| Formula | Symmetry | Theory | Result |
|---|---|---|---|
| CsNaPtH<sub>6</sub> | P312, No. 149 | r2SCAN | electron DOS mass m<sub>de</sub> 3.2 mₑ; effective density of states in the conduction band at 300 K 1.4e+20 cm^-3; energy distance from the lowest conduction band to the next 1.05 eV; m<sub>h</sub> 2.0 mₑ; DOS effective mass m*<sub>DOS</sub> (holes) 2.8 mₑ; N<sub>V</sub> (300 K) 1.2e+20 cm^-3 |
| YNi<sub>2</sub>RuB | P4/mmm, No. 123 | r2SCAN | average interband contribution to Im(ε) in the 800–2500 nm range 33 |
| Li<sub>3</sub>NpPu<sub>2</sub>Te<sub>6</sub> | C2/m, No. 12 | r2SCAN+rVV10 | nearest-neighbour bond length d(Li–Te) 3.06 angstrom; nearest-neighbour bond length d(Pu–Te) 3.13 angstrom; nearest-neighbour bond length d(Np–Te) 3.14 angstrom |
| HfTa<sub>2</sub>Mo | Immm, No. 71 | r2SCAN | ρλ along the worst axis 11.0 ×10⁻¹⁶ Ω m² |